Simulation summary

hafnium nitride (Hf4N) (Pm-3m)
functional: GGA-PBEsol
volume: 17.6 Å^3/atom

gold zinc germanide (Au4ZnGe2) (P4/mmm)
functional: r²SCAN
volume: 18.1 Å^3/atom